Computed values

Compound, System, Theory, Remark, "Ir 4f7/2 BE (vs. E_F, one-point calibration to experiment) [eV]", Ir 4f7/2 relative binding energy (substrate line set to zero) [eV]
clean Ir(111) surface, "surface Ir atom (bonded to 9 Ir, and to S of the adsorbate; 0.1 Å above the adsorbate-free surface's top heavy atom) beside intact adsorbed MeSH, coverage 0.98 per nm²", RPBE ΔSCF on r²SCAN+rVV10 geometries, "its lab check passed, but had no case like this", 60.69, -0.12